{"formula": "SrCo2NiF8", "sg": "P2/m", "xc": "r2SCAN meta-GGA", "remark": "not the ground state; doubtful: it includes the strain energy of another functional's geometry", "ΔH_f [eV atom⁻¹]": -2.68}
{"formula": "Pd₄Cu₃Ge", "sg": "I4/mmm", "xc": "MACE-MPA-0 (machine-learned potential)", "ΔH_f [eV atom⁻¹]": -0.27}
{"formula": "MoCo₂Cu", "sg": "I4/mmm", "xc": "MACE-MPA-0 (machine-learned potential)", "ΔH_f [eV atom⁻¹]": 0.08}
{"formula": "ReWS₄", "sg": "R3m", "xc": "rev-vdW-DF2", "ΔH_f [eV atom⁻¹]": -0.67}
{"formula": "Mo₂CrMn₃", "sg": "R3̄m", "xc": "RPA@r2SCAN", "remark": "doubtful: it includes the strain energy of another functional's geometry", "ΔH_f [eV atom⁻¹]": 0.00}
{"formula": "BaPdS₃", "sg": "P6₃/mmc", "xc": "HSE06 hybrid DFT", "remark": "doubtful: it includes the strain energy of another functional's geometry", "ΔH_f [eV atom⁻¹]": -0.99}
{"formula": "CdZn₃O₄", "sg": "R3̄m", "xc": "PBEsol+D3", "remark": "doubtful: it includes the strain energy of another functional's geometry", "ΔH_f [eV atom⁻¹]": -1.44}
{"formula": "CsY₂H₇", "sg": "Cmmm", "xc": "DFT-LDA", "ΔH_f [eV atom⁻¹]": -0.49}
{"formula": "Sb₃AlN₂As₂", "sg": "P3m1", "xc": "DFT-LDA", "remark": "doubtful: it includes the strain energy of another functional's geometry", "ΔH_f [eV atom⁻¹]": -0.03}
{"formula": "ZrGaAl₂", "sg": "P4/mmm", "xc": "vdW-DF2", "ΔH_f [eV atom⁻¹]": -0.35}
{"formula": "MoTlOCl4", "sg": "C2", "xc": "r2SCAN meta-GGA", "remark": "doubtful: it includes the strain energy of another functional's geometry", "ΔH_f [eV atom⁻¹]": -1.38}
{"formula": "TaCoIr", "sg": "P6₃/mmc", "xc": "r2SCAN meta-GGA", "ΔH_f [eV atom⁻¹]": -0.42}